Simulation summary

formula; space group; case; functional; remark; result
RuB; P-6m2; -1% biaxial strain in the (10-10) plane; SCAN; -; "mean density of states in a window of roughly ±0.2 eV centred on EF 0.244 states/eV per atom; ⟨vF⟩ 7.349 10⁵ m/s; E_strain 4.820 meV/atom; average in-plane stress (σxx + σyy)/2 (tensile > 0) -7.837 GPa"
Al5P3Sb2; R3m; -; r²SCAN; -; "mass per unit volume 3.280 g cm⁻³; average distance from each atom to its closest neighbor 2.443 Å; unit cell dimension a 4.065 Å; c 50.04 Å; ⟨dNN⟩ (Al site, 4-fold coordination) 2.497 Å"
Mn3Ge (manganese germanide); Fm-3m; -; GGA-PBEsol; "doubtful; without LO-TO splitting"; ω_max(Γ) 284 cm-1
ZrNbW2N4 (zirconium niobium tungsten nitride); Pmm2; -; r²SCAN; -; "unit cell dimension a 2.949 Å; cell length b 5.649 Å; c 5.110 Å; mass per unit volume 11.86 g cm⁻³; average distance from each atom to its closest neighbor 2.174 Å"
chalcopyrite-type CuPN2; -; -; GGA-PBEsol; doubtful: two programs disagree under PBEsol; "average κL at 300 K 16.12 W m-1 K-1; phonon thermal conductivity κph in the plane normal to c at 300 K 14.72 W m-1 K-1; isotopically pure lattice thermal conductivity κ_pure at 300 K, averaged over x, y and z 16.19 W m-1 K-1"
Ti-Nb compound TiNb3; Immm; -; HSE; -; atomic volume 17.6 A^3/atom
YNiInSi2 (yttrium nickel indium silicide); I-4m2; -; MACE-MPA-0 (machine-learned potential); -; "VRH shear modulus G 29.75 GPa; Young's modulus E in the Hill approximation 81.26 GPa; C11 146.9 GPa; C12 82.86 GPa; C13 68.22 GPa; C33 174.7 GPa"
FrCdCl3; Pm-3m; -; GGA-PBEsol; -; "wavenumber of the lowest-lying optical phonon at the Brillouin zone centre (negative if imaginary) 45.78 cm-1; mean high-frequency relative permittivity 3.695; n_avg (long-wavelength limit, mean over directions) 1.922; birefringence (ne − no) 0.000"
Y3Lu3Al2O2; Fmmm; -; HSE; -; atomic volume 20.3 A^3/atom
SnBaSeO6; P312; -; GGA-PBEsol; -; "VRH shear modulus G 41.63 GPa; Young's modulus E in the Hill approximation 109.3 GPa; C11 202.7 GPa; C12 100.9 GPa; C13 51.68 GPa"
Au2GeSe3; Cc; -; MACE-MPA-0 (machine-learned potential); -; E_f -0.12 eV/atom
Ba-Mg-Ag-Au compound BaMg2AgAu; I4mm; -; HSE; without LO-TO splitting; ω_max(Γ) 232 cm-1
Sc-Zr-Rh-Cu compound ScZrRhCu; F-43m; (001) biaxial strain, ε = +2.25%; r²SCAN; -; atomic volume 17.5 A^3/atom
InCa2O3F; P4/nmm; -; HSE; -; wavenumber of the lowest-lying optical phonon at the Brillouin zone centre (negative if imaginary) -155.3 cm-1
InAl4N3As2; R3m; -; r²SCAN; -; E_f -0.59 eV/atom
MgLa2SnO6; R-3; -; r²SCAN+D3(BJ)-ATM; -; calculated minimum vertical band gap 5.185 eV
Hf-Cr-Pt compound HfCrPt4; Pmmm; -; PET-OMat-S (machine-learned potential); not the ground state; B0 211 GPa
Li2InGaS4 (lithium indium gallium sulfide); I-4; -; GGA-PBEsol; -; atomic volume 21.0 A^3/atom
Ga5In3P2As6; R3m; shear strain of +3.6% between the [1-100] and [0001] directions; r²SCAN; -; "E_strain 3.274 meV/atom; shear component of the stress tensor 1.191 GPa"
Sc3B4 (scandium boride); Immm; -; PET-OMAD-S (machine-learned potential); -; B0 130 GPa
AuAsO4; I-4; -; PET-MAD-S 1.6 (machine-learned potential); -; "C44 32.23 GPa; ν_VRH 0.234; polycrystalline P-wave velocity 3.959 km s⁻¹; transverse sound velocity vt of the polycrystalline aggregate 2.333 km s⁻¹; Debye temperature from elastic wave velocities 323.6 K"
Al5GaN3As3; P3m1; -; r²SCAN+SOC; -; E_f -0.58 eV/atom
Zr-Zn-Cu-In compound ZrZnCuIn; F-43m; -; GGA-PBEsol; -; resistivity ρ at 300 K 28.4 μΩ cm
SrPd2GaP (strontium palladium gallium phosphide); I4mm; -; PET-OMAD-S (machine-learned potential); -; E_f -0.83 eV/atom